DFT results

PET-MAD-S 1.6 (machine-learned potential) predicts that Se substituting for As in In2GaAsSb2 in Pmn21 (1 in 4) has a substitution energy of -0.21 eV.
SevenNet-l3i5+D3(BJ) (machine-learned potential) gives a Nb substitutional on Ge (site 2 of 2) in orthorhombic ZrGe3O8 in Immm (1 in 6) a substitution energy of -2.22 eV.
GGA-PBE gives a P substitutional on C in tetragonal ZrNbCN in P4/mmm (under +3.6% of biaxial strain in the (001) plane (on the ordered crystal's own axes), 1 in 8) (remark: doubtful: it includes the strain energy of another functional's geometry) a substitution energy of 0.52 eV.
MACE-MPA-0+D3(BJ) (machine-learned potential) predicts that a Bi substitutional on Ti in TiO2-II in Pbcn (1 in 8) has a substitution energy of 6.28 eV.
GGA-PBEsol predicts that a N substitutional on O in BCT-ZnO (1 in 16) has a substitution energy of 4.43 eV.
MACE-MPA-0 (machine-learned potential) gives a Se substitutional on Br in vacancy-ordered double perovskite K2PtBr6 in Fm-3m (1 in 24) a substitution energy of 1.50 eV.
vdW-DF-cx gives a Sb substitutional on Ge (site 3 of 3) in trigonal SnSi5Ge6 in P31m (1 in 18) (remark: doubtful: it includes the strain energy of another functional's geometry) a substitution energy of 0.75 eV.
vdW-DF-cx gives a Bi substitutional on Pt (next to 6 Se) in trigonal PtSSe in P3m1 (1 in 8) (remark: doubtful: it includes the strain energy of another functional's geometry) a substitution energy of 1.30 eV.